Crystal; Symmetry; Case; Theory; Remark; Result; observed
Ba3Y2S6; I4/mmm; -; GGA-PBE; -; ΔHf -2.12 eV atom⁻¹; -
orthorhombic Ta3VO10; #38; -; HSE; -; calculated electronic band gap 3.34 eV; -
AuIn2; Fm-3m; -; GGA-PBE; -; ΔHf -0.24 eV atom⁻¹; formation enthalpy -18 kcal/mol (298.15 K)
Pt2IrAg; C2/m; on the lattice of Ru2IrAg; GGA-PBEsol; -; "density of states within about 0.2 eV of the Fermi energy 1.277 states/eV per atom; average Fermi velocity 2.938 10⁵ m/s; direction-averaged Drude plasma frequency 5.424 eV; direction-averaged ρλ 6.626 10⁻¹⁶ Ω m²"; -
Mn2GaB2; Cmmm; -; GGA-PBEsol; -; V/N 8.9 Å3/atom; -
hexagonal YMg2; #194; -; revPBE; -; density of states within about 0.4 eV of the Fermi energy 1.060 states/eV per atom; -
monoclinic Ti3AlN4; #12; -; MACE-MPA-0 (machine-learned potential); without LO-TO splitting; highest Γ-point phonon frequency 646 cm^-1; -
tetragonal PbTiO3; #99; -; GGA-PBE; -; total energy with respect to the I4/m structure -4.67 meV per atom; -
α-GaN; -; -; AM05; -; incompressibility 184 GPa; bulk modulus 188 GPa (hexagonal)
trigonal Ga2SeS; #156; +1% uniaxial strain along [1-100]; PBE+D3(BJ); -; calculated minimum direct band gap 1.034 eV; -
orthorhombic ZrSnHf2Si4O16; #71; -; GGA-PBE; -; CBM effective mass 0.64 m0; -
tetragonal TaIrCo2; #123; -; GGA-PBEsol; -; incompressibility 299 GPa; -